DFT results

GGA-PBEsol run on LuMo5 (P4/mmm), -1% uniaxial strain along [100] finished: density of states within about 0.2 eV of the Fermi energy = 0.741 states/eV per atom, total energy per atom referenced to zero strain = 1.613 meV atom⁻¹, uniaxial stress (+ tensile, − compressive) = -3.039 GPa